Computed values

| Crystal | Symmetry | Theory | Remark | Magnetic moment per atom [μ_B/atom] |
|---|---|---|---|---|
| MgCs2Te2 | Ibam | r2SCAN+rVV10 | - | 0.00 |
| LiSbBr4 | P2/m | r2SCAN+rVV10 | - | 0.00 |
| CrFeMnLaN4 | Pmm2 | r2SCAN+rVV10 | - | 0.00 |
| Ba5LaRu2Nb8O30 | P4/m | DFT (r2SCAN) | - | 0.00 |
| Cs2Cd5Te6 | P-4m2 | HSEsol | - | 0.00 |
| Hg3P2 (mercury(II) phosphide) | R-3m | r2SCAN+rVV10 | - | 0.00 |
| LiMnP | P4/nmm | hybrid DFT (HSE06) | - | 0.00 |
| AlMn4Ti3 | P4/mmm | DFT (r2SCAN) | - | 0.85 |
| BeLu2O4 | I4/mmm | DFT (r2SCAN) | - | 0.00 |
| Ti2Ba3S6 | I4/mmm | hybrid DFT (HSE06) | - | 0.00 |
| Al2ZnSiN4 | Pc | DFT (r2SCAN) | - | 0.00 |
| CoSrSb2S5 | P21/m | DFT (r2SCAN) | - | 0.00 |
| PtNiZnMgS4 | Pm | r2SCAN+rVV10 | - | 0.00 |
| CdK4AsP | I4mm | DFT (r2SCAN) | - | 0.00 |
| SrCuSb2O5 | P-1 | DFT (r2SCAN) | - | 0.00 |
| RbNdTa2O6 | Pmma | DFT (r2SCAN) | 4f moments left out | 0.00 |
| Na2Hg2O2(O2) | P-1 | DFT (r2SCAN) | - | 0.00 |
| Ti4Zn3CuN8 | P1 | DFT (r2SCAN) | - | 0.00 |
| ReB2-type tungsten diboride | - | DFT (r2SCAN) | - | 0.00 |
| Co2PtCu2 | Pmma | DFT (r2SCAN) | the magnetic order is undecided | 0.78 |
| Sr2YSnN3 | P21/m | DFT (r2SCAN) | - | 0.00 |
| Ru2P2Se | P63/mmc | r2SCAN+rVV10 | - | 0.00 |
| HfInPSe6 | P1 | r2SCAN+rVV10 | - | 0.00 |
| Nb2Ba2O5 | I4/mmm | DFT (r2SCAN) | - | 0.00 |
| NiAs-type MnO | P63/mmc | r2SCAN+rVV10 | - | 0.00 |
| HfBa3O5 | Aem2 | DFT (r2SCAN) | - | 0.00 |
| GeSe3S | Pna21 | r2SCAN+rVV10 | - | 0.00 |
| CuMn3O4 | C2/m | r2SCAN+U | - | 0.00 |
| GdO (gadolinium monoxide) | P-3m1 | DFT (r2SCAN) | - | 0.00 |
| Pd2FeGa | I4/mmm | DFT (r2SCAN) | - | 0.00 |
| RuWO4N | C2 | r2SCAN+rVV10 | - | 0.00 |
| LaY2Bi2SeF | P63/mmc | DFT (r2SCAN) | - | 0.00 |